Calculated properties

r2SCAN gives N3Sc2Zr (Immm, no. 71) a phonon energy below which half of the resistivity at 77 K lies of 24 meV. r2SCAN gives GeSnTb (Cmcm, no. 63) a phonon energy below which half of the resistivity at 77 K lies of 11 meV. PBEsol with spin–orbit coupling predicts that Au2BaMg2 (I4/mmm, no. 139) has a phonon energy below which half of the resistivity at 77 K lies of 7.5 meV. r2SCAN gives LaNiP (P63/mmc) a phonon energy below which half of the resistivity at 77 K lies of 14 meV. PBEsol with spin–orbit coupling predicts that Mg3Pt2Au (P4/mmm) has a phonon energy below which half of the resistivity at 77 K lies of 7.7 meV. PBEsol with spin–orbit coupling predicts that CaMgAu5 (I-4m2) has a phonon energy below which half of the resistivity at 77 K lies of 7.7 meV. PBEsol with spin–orbit coupling gives IrNiZn2 (P4/mmm, no. 123) a phonon energy below which half of the resistivity at 77 K lies of 10 meV. PBEsol with spin–orbit coupling gives CuGeTa4 (I422, no. 97) a phonon energy below which half of the resistivity at 77 K lies of 13 meV.